DFT results

At the PBEsol level, monoclinic Ti₄N₄SO (Cm, no. 8) (remark: doubtful: it includes the strain energy of another functional's geometry) shows an energy of mixing from Ti2N2O and Ti2N2S in the Cmc21 structure of 2.703 meV/atom.